Calculated properties

At the DSH level, K2AgSbO4 (I-4) (at the lattice parameters of K2NaSbO4) shows a computed band gap Eg of 4.31 eV.
According to r2SCAN50, Na2TlInI4 (P2/m) has a computed band gap Eg of 5.05 eV.
According to HSE06, Ag2GeTe2Se (Cmc2_1) has a computed band gap Eg of 0.62 eV.
According to GW (G₀W₀@PBE), sodium iodate (R3m) has a computed band gap Eg of 4.11 eV.